DFT results

Calculations on CoFeRu₄Sc₆ (space group P4/mmm, tetragonal) with optB88-vdW yield a density of states within about 0.4 eV of the Fermi level of 0.838 states/eV per atom, a spin polarisation near the Fermi level of -23.01 % and a largest spin moment on one atom of 1.415 μB.
With r²SCAN, we obtain for NbTaRb₂O₆ (space group Imm2, orthorhombic) (+3.38% shear strain between [010] and [100]) a calculated smallest direct gap of 2.691 eV.